monoclinic ZrO$_{2}$, F$_{O}$–H$_{i}$ complex, charge +1, spin 1/2, on the O site with 3 Zr at a mean 2.09 Å, about C1 symmetry, nucleus: Zr with 7 O at 2.05 to 2.25 Å, 3.34 Å from the atom with the most spin
functional: r2SCAN on HSE06 geometries
remark: hardly checked against measurements for such a metal; this charge is never the stable one; the orbital term is left out, and may be large; the isotropic part lacks core polarization; in a test radical the isotropic part was over 25% off the all-electron value
axial hyperfine parameter b of ⁹¹Zr (defined by A∥ = a + 2b): 1.09 MHz

α-quartz SiO$_{2}$ (space group P3$_{2}$21), Zr$_{Si}$–v$_{O}$ complex, charge -1, spin 1/2, about C1 symmetry, nucleus: Zr with 3 O at 1.98 to 2.01 Å, part of the defect and with the most spin
functional: DD-PBE0 on HSE06 geometries
remark: hardly checked against measurements for such a metal; the orbital term is left out, and may be large; the isotropic part lacks core polarization
axial hyperfine parameter b of ⁹¹Zr (defined by A∥ = a + 2b): 21.9 MHz

HfZrO$_{4}$ (space group Pc), Al$_{Zr}$–v$_{O}$ complex, polar orthorhombic phase, Hf and Zr in alternate (001) planes, charge +2, spin 1/2, on the O site with 2 Hf and 2 Zr at a mean 2.19 Å, about C1 symmetry, nucleus: Zr with 7 O at 2.04 to 2.29 Å, 3.69 Å from the atom with the most spin
functional: r2SCAN on HSE06 geometries
remark: the isotropic part lacks core polarization; in a test radical the isotropic part was over 25% off the all-electron value
axial hyperfine parameter b of ⁹¹Zr (defined by A∥ = a + 2b): -0.28 MHz

zircon-type ZrSiO$_{4}$, v$_{Si}$, charge -3, spin 1/2, about Cs symmetry, nucleus: Zr with 8 O at 1.98 to 2.41 Å, 2.15 Å from the atom with the most spin
functional: HSE06
remark: this charge is never the stable one; the isotropic part lacks core polarization
axial hyperfine parameter b of ⁹¹Zr (defined by A∥ = a + 2b): -1.94 MHz